Computed values

crystal	space group	system	functional	remark	surface energy [J/m2]
Cr₃IrN (100)	Pm3̄m	-	DFT-r2SCAN	-	2.02
BaCu₄As₂ (101̄7)	R3̄m	-	r2SCAN+rVV10	-	0.96
PrGaTe₂ (012)	P2₁/m	-	r2SCAN+rVV10	-	0.61
PbZn₂SiN₄ (110)	Pmn2₁	-	DFT-r2SCAN	-	1.46
Tl₂MgSnTe₄ (100)	I4̄2m	-	r2SCAN+rVV10	-	0.31
half-Heusler LiZnAs (331)	F4̄3m	-	r2SCAN+rVV10	-	0.73
KIr₂Sb₂ (001)	I4/mmm	-	r2SCAN+rVV10	-	0.40
InAsTe₃ (0001)	R3m	-	r2SCAN+rVV10	-	0.18
TlFe2Cl6	C2/c	(010) surface	DFT-r2SCAN	-	0.08
PbMo₆S₈ Chevrel phase (101̄1)	-	-	DFT-r2SCAN	-	0.44
YbMgGe (001)	Pnma	-	DFT-r2SCAN	-	1.20
Mg₂IrCu₃ (112̄0)	R3̄m	-	DFT-r2SCAN	-	1.63
Sr₅Ge₂N₆ (112̄)	C2/c	-	DFT-r2SCAN	-	0.82
Li₈SrAl₄ (112)	I4/mmm	-	DFT-r2SCAN	-	0.74
Fe21Al2B6	Fm-3m	(100) surface	DFT-r2SCAN	-	2.55
CsY(SeO₃)₂ (201)	Pa3̄	-	DFT-r2SCAN	perhaps lowered by a distortion	0.69
hcp Dy (101̄2)	P6₃/mmc	-	DFT-r2SCAN	-	1.12
Y₂Zn₁₅Ga₂ (0001)	R3̄m	-	DFT-r2SCAN	-	1.15
Zn₂Si₂SbAs₃ (301̄)	C2	-	DFT-r2SCAN	-	0.73
RbAu₃Cd₅ (100)	Cmcm	-	DFT-r2SCAN	-	0.57
Sr₃CrS₅ (202̄1)	P6₃/mcm	-	DFT-r2SCAN	perhaps lowered by a distortion	0.63
Fe₅SiB₂ (105)	I4/mcm	-	DFT-r2SCAN	-	2.51
Th₄ZnGa₃ (211)	Amm2	-	DFT-r2SCAN	-	1.19
Y₅AsS₄ (105)	Immm	-	DFT-r2SCAN	-	0.70
Pb4Zr3TiO12	Pm	(031) surface	DFT-r2SCAN	-	0.97
skutterudite KCo₄Sb₁₂ (100)	-	without spin polarization	DFT-PBEsol	-	0.82
V-phase Nb₄Ni₄Si₇ (101)	-	without spin polarization	DFT-r2SCAN	-	2.09
Ca₃MoO₆ (112̄)	P2₁/c	-	DFT-r2SCAN	-	1.06
Li₄Sn₃O₈ (0001)	R3̄m	-	DFT-r2SCAN	may be polar	0.86
Nb₂O₂(SO₄)₃ (010)	Pna2₁	-	r2SCAN+rVV10	-	0.61
Sr₂AuSb (110)	Fm3̄m	-	DFT-r2SCAN	-	0.58
ScTiN₂ (100)	I4₁/amd	-	DFT-r2SCAN	-	1.40